Calculated properties

Q: What does PBE give for Cu2ZnHfS4 (I-4) (+2% uniaxial strain along [110], other dimensions held) (remark: doubtful)?
A: The orientationally averaged effective hole mass (harmonic average) is 0.810 m_0.

Task: estimate the SCAN result for AlInSb₂ (R3m).
Answer: orientationally averaged effective hole mass (harmonic average) 0.089 m_0

Q: What does GLLB-SC give for ilmenite-type SnZnO₃ (R-3) (under biaxial strain of +3% in the (0001) plane, other dimensions fixed) (remark: doubtful)?
A: The orientationally averaged effective hole mass (harmonic average) is 4.091 m_0.

Q: What does GLLB-SC give for SnSi2O6 (C222)?
A: The orientationally averaged effective hole mass (harmonic average) is 2.229 m_0.

Task: estimate the PBE result for TiSnMg₂O₆ (P4mm) (remark: doubtful).
Answer: orientationally averaged effective hole mass (harmonic average) 4.259 m_0

Q: What does r2SCAN give for SnZn₂GeO₆ (R3) ((0001) plane strained biaxially by -0.75%)?
A: The orientationally averaged effective hole mass (harmonic average) is 2.295 m_0.

Task: estimate the LDA result for SnGeO2 (Cm).
Answer: orientationally averaged effective hole mass (harmonic average) 1.047 m_0

Q: What does PBE give for ZrHfO₄ (Pc) (ε_[010] = +0.8%, uniaxial)?
A: The orientationally averaged effective hole mass (harmonic average) is 1.971 m_0, the total energy per atom referenced to zero strain is 0.498 meV atom⁻¹ and the uniaxial stress (tension positive) is 2.099 GPa.

Q: What does LDA give for Sn₂S₃Se (P3m1)?
A: The orientationally averaged effective hole mass (harmonic average) is 0.592 m_0.

Q: What does PW91 give for AlGa₂NP₂ (Imm2)?
A: The orientationally averaged effective hole mass (harmonic average) is 0.205 m_0.

Task: estimate the PBE result for Al₃GaZn₂O₈ (Cm) (under uniaxial strain of -3% in the [001] direction, other dimensions fixed) (remark: doubtful).
Answer: orientationally averaged effective hole mass (harmonic average) 1.515 m_0

Task: estimate the PBEsol result for HgZn₃Se₄ (Pm).
Answer: orientationally averaged effective hole mass (harmonic average) 0.136 m_0

Q: What does SCAN give for H₂Mg₂SiO₅ (Imm2) (under biaxial strain of +2% in the (001) plane, other dimensions fixed)?
A: The orientationally averaged effective hole mass (harmonic average) is 6.262 m_0.

Q: What does PBEsol give for Zn₄CdMg₃O₈ (Pm) (ε_[001] = +1%, uniaxial)?
A: The orientationally averaged effective hole mass (harmonic average) is 0.669 m_0, the total energy per atom referenced to zero strain is 0.518 meV atom⁻¹ and the uniaxial stress (tension positive) is 1.462 GPa.

Q: What does PBEsol give for InYSi₂O₇ (C2)?
A: The orientationally averaged effective hole mass (harmonic average) is 2.494 m_0.

Task: estimate the rev-vdW-DF2 result for SnPb3O4 (I4mm) (+2.4% biaxial strain in the (001) plane, other dimensions held) (remark: doubtful).
Answer: orientationally averaged effective hole mass (harmonic average) 2.615 m_0

Q: What does LDA give for Sn4SSeTe2 (Pm)?
A: The orientationally averaged effective hole mass (harmonic average) is 0.179 m_0.

Task: estimate the LDA result for Sn₂Bi₂O₇ (Fd-3m) (in the Bi₂Ru₂O₇ lattice).
Answer: orientationally averaged effective hole mass (harmonic average) 2.700 m_0

Task: estimate the PBEsol result for Sn2WSiO8 (R3m).
Answer: orientationally averaged effective hole mass (harmonic average) 3.146 m_0

Q: What does PBE+D3(BJ) give for Sn₂LaKO₆ (P4/mmm) (ε_[001] = -3%, uniaxial) (remark: doubtful)?
A: The orientationally averaged effective hole mass (harmonic average) is 1.716 m_0.

Task: estimate the rev-vdW-DF2 result for AlGaInP₃ (Cm).
Answer: orientationally averaged effective hole mass (harmonic average) 0.248 m_0

Task: estimate the PBE result for SnZrO₄ (Cmmm).
Answer: orientationally averaged effective hole mass (harmonic average) 1.792 m_0

Task: estimate the PBEsol+D3(BJ) result for Ga₃InTeSe₃ (P3m1).
Answer: orientationally averaged effective hole mass (harmonic average) 0.118 m_0

Q: What does PBEsol give for TiPbO₂Te (P4mm)?
A: The orientationally averaged effective hole mass (harmonic average) is 0.485 m_0.

Q: What does PBE give for GaAl2PAs2 (P3m1) (-0.75% uniaxial strain along [0001])?
A: The orientationally averaged effective hole mass (harmonic average) is 0.186 m_0, the total energy per atom referenced to zero strain is 0.545 meV atom⁻¹ and the uniaxial stress (tension positive) is -0.986 GPa.

Task: estimate the AM05 result for GeC₃O₈ (C2).
Answer: orientationally averaged effective hole mass (harmonic average) 2.148 m_0

Q: What does PBEsol give for AlGaY₃N₅ (Cm)?
A: The orientationally averaged effective hole mass (harmonic average) is 0.501 m_0.

Task: estimate the r2SCAN+D3(BJ)-ATM result for Al2GeSiO7 (Cm) (remark: doubtful).
Answer: orientationally averaged effective hole mass (harmonic average) 1.915 m_0

Q: What does PBE give for ScYAl2N4 (P-42m)?
A: The orientationally averaged effective hole mass (harmonic average) is 2.506 m_0.

Q: What does revPBE give for Y2Al3BN6 (P3m1)?
A: The orientationally averaged effective hole mass (harmonic average) is 1.116 m_0.

Task: estimate the PBEsol+D3(BJ) result for In₈Te₂Se₃S₃ (Cm).
Answer: orientationally averaged effective hole mass (harmonic average) 0.159 m_0

Task: estimate the PBE result for ZrHfPb₂O₆ (P4/mmm) (remark: doubtful).
Answer: orientationally averaged effective hole mass (harmonic average) 0.450 m_0